Computed values

Mg2Er intermetallic in Fd-3m, cubic
functional: hybrid DFT (HSE06)
net magnetic moment μ: 1.13 Bohr magnetons per atom

MnW3V8 intermetallic in P-4m2, tetragonal
functional: DFT-PBEsol
net magnetic moment μ: 0.16 Bohr magnetons per atom

HgMn3S2Te2 in Cm
functional: hybrid DFT (HSE06)
net magnetic moment μ: 0.00 Bohr magnetons per atom

Co4GaAl2Sn intermetallic in Pmmm, orthorhombic
functional: hybrid DFT (HSE06)
net magnetic moment μ: 0.40 Bohr magnetons per atom

Ti3Cu4 intermetallic in I4/mmm, tetragonal, under biaxial strain of +2% in the (001) plane, other dimensions fixed
functional: DFT (r2SCAN)
net magnetic moment μ: 0.06 Bohr magnetons per atom

CeCuOSe in P4/nmm, tetragonal
functional: DFT (LDA)
net magnetic moment μ: 0.25 Bohr magnetons per atom

Co5Al2In intermetallic in I4/mmm, tetragonal
functional: DFT-PBEsol
net magnetic moment μ: 0.58 Bohr magnetons per atom

titanium lead oxide Ti2PbO2 in I4/mmm, tetragonal
functional: hybrid DFT (HSE06)
remark: doubtful: the cell isn't fully relaxed
net magnetic moment μ: 0.38 Bohr magnetons per atom

sodium manganese tin sulfide Na2MnSnS4 in I-4, tetragonal, +1% (001) biaxial strain
functional: PBE0
net magnetic moment μ: 0.00 Bohr magnetons per atom

nickel palladium oxide Ni2PdO4 in Cmmm, orthorhombic
functional: optB86b-vdW+SOC
remark: not the ground state
net magnetic moment μ: 0.49 Bohr magnetons per atom

Mg2Mn2SeTe3 in P-4m2, tetragonal
functional: DFT-PBEsol
remark: not the ground state
net magnetic moment μ: 1.25 Bohr magnetons per atom

VRuPtAu intermetallic in Pmmm, orthorhombic, +3% (100) biaxial strain
functional: DFT (r2SCAN)
remark: doubtful
net magnetic moment μ: 0.05 Bohr magnetons per atom

nickel rhodium fluoride NiRhF6 in R-3, rhombohedral, -2.4% (0001) biaxial strain
functional: DFT (r2SCAN)
net magnetic moment μ: 0.38 Bohr magnetons per atom

Gd3ScO in Pm-3m, at 1.5 GPa
functional: PBEsol+SOC
remark: not the ground state
net magnetic moment μ: 4.27 Bohr magnetons per atom

TaNb2Co2Mo intermetallic in Cmmm, orthorhombic, cell parameters taken from TaNb2W2Mo
functional: hybrid DFT (HSE06)
net magnetic moment μ: 0.58 Bohr magnetons per atom

RbOsF6 in R-3
functional: r2SCANh
net magnetic moment μ: 0.38 Bohr magnetons per atom

NaMnCl3 in R-3
functional: DFT (LDA)
net magnetic moment μ: 1.00 Bohr magnetons per atom

titanium manganese germanide Ti5Mn3Ge4 in C2/m, monoclinic
functional: DFT (r2SCAN)
remark: doubtful
net magnetic moment μ: 0.52 Bohr magnetons per atom

Y2RuFeZn intermetallic in Imm2, orthorhombic
functional: PBEsol+SOC
net magnetic moment μ: 0.34 Bohr magnetons per atom

Mn2As in P4/nmm
functional: WC
net magnetic moment μ: 1.97 Bohr magnetons per atom

Fe2CoGa in F-43m
functional: WC
net magnetic moment μ: 1.39 Bohr magnetons per atom
observed: Fe2CoGa (L2_1, Fm-3m): saturation moment per atom 1.27 μB

HfMoS2Te2 in P-3m1, trigonal
functional: optB88-vdW
remark: doubtful: it relaxed to a cell whose proportions differ from the given one's by over 8%
net magnetic moment μ: 0.00 Bohr magnetons per atom

NaMoTl2F6 in Fm-3m, +2% biaxial strain in the (111) plane
functional: BLYP
net magnetic moment μ: 0.30 Bohr magnetons per atom

VHg2 in I4/mmm
functional: DFT-PBEsol
net magnetic moment μ: 0.00 Bohr magnetons per atom